{"compound": "BaCaLuAsO6", "space_group": "P4_2/mmc", "method": "DFT (PBE)", "energy relative to the F-43m order [meV/atom]": -6.223}
{"compound": "InAlSb2", "space_group": "R3m", "method": "PET-OMat-S (machine-learned potential)", "energy relative to the F-43m order [meV/atom]": 0.144}
{"compound": "CsKSnCl6", "space_group": "P4/nmm", "method": "DFT-LDA", "remark": "doubtful: it includes the strain energy of another functional's geometry", "energy relative to the F-43m order [meV/atom]": -4.237}
{"compound": "BaSrHfSnO6", "space_group": "P4_2/mmc", "method": "r2SCAN meta-GGA", "remark": "doubtful: it includes the strain energy of another functional's geometry", "energy relative to the F-43m order [meV/atom]": 5.177}
{"compound": "ZrPtSi", "space_group": "P42/mmc", "method": "DFT-LDA", "remark": "doubtful: it includes the strain energy of another functional's geometry", "energy relative to the F-43m order [meV/atom]": 447.1}
{"compound": "NbNiSi", "space_group": "P4/nmm", "method": "r2SCAN meta-GGA", "remark": "doubtful: it includes the strain energy of another functional's geometry", "energy relative to the F-43m order [meV/atom]": 338.3}
{"compound": "LaPbAlTiO6", "space_group": "P4_2/mmc", "method": "AM05", "remark": "doubtful: it includes the strain energy of another functional's geometry", "energy relative to the F-43m order [meV/atom]": 10.11}
{"compound": "BaSrHfTiO6", "space_group": "P4_2/mmc", "method": "LAK", "remark": "doubtful: it includes the strain energy of another functional's geometry", "energy relative to the F-43m order [meV/atom]": 7.237}
{"compound": "LiZnN", "space_group": "P4_2/mmc", "method": "SCAN", "remark": "doubtful: it includes the strain energy of another functional's geometry", "energy relative to the F-43m order [meV/atom]": 102.4}
{"compound": "ScAuGe", "space_group": "P4/nmm", "method": "SCAN", "remark": "doubtful: it includes the strain energy of another functional's geometry", "energy relative to the F-43m order [meV/atom]": 423.5}
{"compound": "CsRbSCl6", "space_group": "P4/nmm", "method": "DFT-LDA", "remark": "doubtful: it includes the strain energy of another functional's geometry", "energy relative to the F-43m order [meV/atom]": -2.921}